Computed values

Task: estimate the MACE-MPA-0 (machine-learned potential) result for trigonal Mo₄Cr₂Ta₃ in P3̄m1, no. 164 (remark: without LO-TO splitting).
Answer: highest optical phonon frequency at Γ 227 1/cm

Task: estimate the PET-OMat-S+D3(BJ) (machine-learned potential) result for rhombohedral CH₆BF₄N₃ in R3m, no. 160 (remark: without LO-TO splitting).
Answer: highest optical phonon frequency at Γ 3535 1/cm

Q: What does EAM (force field) give for Zr3Co2Cu in Cmmm (remark: without LO-TO splitting)?
A: The highest optical phonon frequency at Γ is 249 1/cm.

Q: What does PET-OMat-S (machine-learned potential) give for monoclinic BiZn₂Pd₈ in C2/m, no. 12 (remark: without LO-TO splitting)?
A: The highest optical phonon frequency at Γ is 202 1/cm.

Task: estimate the GGA-PBEsol result for Ag3Zn in Pm-3m (remark: without LO-TO splitting).
Answer: highest optical phonon frequency at Γ 179 1/cm

Task: estimate the LDA result for orthorhombic NiPt₄Ag₅ in Pmmm, no. 47 (remark: without LO-TO splitting).
Answer: highest optical phonon frequency at Γ 224 1/cm

Task: estimate the GGA-PBEsol result for Ca2MgPd4Ga3 in P-4m2 (remark: without LO-TO splitting).
Answer: highest optical phonon frequency at Γ 274 1/cm

Task: estimate the PET-OMat-S (machine-learned potential) result for orthorhombic Al₆Ag₂NiIr in Amm2, no. 38 (remark: without LO-TO splitting).
Answer: highest optical phonon frequency at Γ 352 1/cm

Q: What does HSE give for Au2CuGa in P4/mmm (remark: without LO-TO splitting)?
A: The highest optical phonon frequency at Γ is 163 1/cm.

Task: estimate the HISS result for rhombohedral UKF₆ in R3̄, no. 148 (remark: doubtful; without LO-TO splitting).
Answer: highest optical phonon frequency at Γ 628 1/cm

Task: estimate the PET-OMat-S (machine-learned potential) result for tetragonal AuMnAgAsTe₄ in I4̄, no. 82 (remark: without LO-TO splitting).
Answer: highest optical phonon frequency at Γ 192 1/cm

Q: What does SevenNet-0 (machine-learned potential) give for monoclinic AgAsSe in P2₁/m, no. 11 (remark: doubtful: it relaxed to a cell whose proportions differ from the given one's by over 8%; without LO-TO splitting)?
A: The highest optical phonon frequency at Γ is 235 1/cm.

Q: What does PET-MAD-S 1.6 (machine-learned potential) give for orthorhombic Ta₁₃Cu₃ in Amm2, no. 38 (remark: without LO-TO splitting)?
A: The highest optical phonon frequency at Γ is 187 1/cm.

Task: estimate the GGA-PBEsol result for monoclinic SnTi₂Cd₂O₈ in C2/m, no. 12 (remark: without LO-TO splitting).
Answer: highest optical phonon frequency at Γ 668 1/cm

Task: estimate the r²SCAN result for monoclinic AlAgCu₄ in C2/m, no. 12 (remark: without LO-TO splitting).
Answer: highest optical phonon frequency at Γ 296 1/cm

Task: estimate the GGA-PBEsol result for cubic cesium tetrathioarsenate in I4̄3m, no. 217 (remark: without LO-TO splitting).
Answer: highest optical phonon frequency at Γ 375 1/cm

Task: estimate the SevenNet-l3i5 (machine-learned potential) result for monoclinic CuZnBa₄F₁₂ in C2/m, no. 12 (remark: without LO-TO splitting).
Answer: highest optical phonon frequency at Γ 518 1/cm

Q: What does SevenNet-0 (machine-learned potential) give for monoclinic Ga₄Y₃GdO₁₂ in Pm, no. 6 (remark: without LO-TO splitting)?
A: The highest optical phonon frequency at Γ is 628 1/cm.

Q: What does r²SCAN give for rhombohedral CdCaC₂O₆ in R3̄, no. 148 (keeping the CaMgC₂O₆ lattice) (remark: without LO-TO splitting)?
A: The highest optical phonon frequency at Γ is 1492 1/cm.

Q: What does r²SCAN give for tetragonal TlSe in I4/mcm (remark: without LO-TO splitting)?
A: The highest optical phonon frequency at Γ is 194 1/cm.

Task: estimate the PET-OMat-S (machine-learned potential) result for tetragonal Pb₃Ge₇ in I4̄m2, no. 119 (remark: without LO-TO splitting).
Answer: highest optical phonon frequency at Γ 269 1/cm

Q: What does GGA-PBEsol give for tetragonal AlCd₃Ni₄ in I4/mmm, no. 139 (remark: without LO-TO splitting)?
A: The highest optical phonon frequency at Γ is 285 1/cm.

Task: estimate the MEAM (force field) result for tetrataenite (FeNi) ([110] axis strained uniaxially by +1.5%) (remark: without LO-TO splitting).
Answer: highest optical phonon frequency at Γ 262 1/cm

Q: What does GGA-PBEsol give for orthorhombic Ga₅Sb₂AsS₃ in Pmm2, no. 25 (remark: without LO-TO splitting)?
A: The highest optical phonon frequency at Γ is 402 1/cm.

Q: What does PET-OMat-S (machine-learned potential) give for hexagonal Co₆BGe₂ in P6̄2m, no. 189 (remark: without LO-TO splitting)?
A: The highest optical phonon frequency at Γ is 606 1/cm.

Task: estimate the GGA-PBEsol result for hexagonal ZnHgSSe in P6₃mc, no. 186 (remark: without LO-TO splitting).
Answer: highest optical phonon frequency at Γ 319 1/cm

Task: estimate the PET-OMat-S (machine-learned potential) result for LaLuBi2 in P4/mmm (remark: without LO-TO splitting).
Answer: highest optical phonon frequency at Γ 135 1/cm

Q: What does GGA-PBEsol give for trigonal Sn₃SeTe₂ in P3̄m1, no. 164 ([0001] axis strained uniaxially by -1%) (remark: without LO-TO splitting)?
A: The highest optical phonon frequency at Γ is 142 1/cm.

Task: estimate the PET-OMat-S (machine-learned potential) result for Cs4Hg4Tl4BiSb3 in R3m (remark: without LO-TO splitting).
Answer: highest optical phonon frequency at Γ 90 1/cm

Task: estimate the PET-OMAD-S (machine-learned potential) result for rhombohedral ordered CdS₀.₄Te₀.₆ in R3̄m, no. 166 (remark: without LO-TO splitting).
Answer: highest optical phonon frequency at Γ 194 1/cm

Q: What does PET-OMat-S (machine-learned potential) give for rhombohedral MnB₂SiO₆ in R3̄, no. 148 (remark: without LO-TO splitting)?
A: The highest optical phonon frequency at Γ is 1222 1/cm.

Task: estimate the GGA-PBEsol result for tetragonal Cu₂LiSc₂ in I4/mmm, no. 139 (remark: without LO-TO splitting).
Answer: highest optical phonon frequency at Γ 349 1/cm